We ran HSE06 on an O vacancy near the interface of SiO2 on Si3N4 (model 2) (within a-SiO2, 4.2 Å beyond interface 1, first shell of 2 Si) (remark: one site in one model; shallow levels aren't counted) and found that its only stable charge state within the gap of amorphous Si3N4 is 0.00 e.